Calculated properties

Calculations on GeSnSbCl in Amm2 with DFT-PBEsol yield a theoretical density of 5.901 g cm⁻³, an average nearest-neighbour interatomic distance of 2.890 Å, a unit-cell parameter a of 3.772 Å, a unit-cell parameter b of 4.086 Å and an avg. NN distance at the Ge site (11 neighbors) of 3.247 Å.